First-principles data

crystal  case  theory  d(Si–I) of the new bond in the product [angstrom]
H-terminated Si(100)-(2×1) (one H per dimer atom)  etch step (*Si)2(*SiH)Si• + CF3I(g) → (*Si)2(*SiH)SiI + CF3(g) (the dangling bond taking I from CF3I), periodic slab with a lateral area of 1.18 nm²  r2SCAN+rVV10  2.48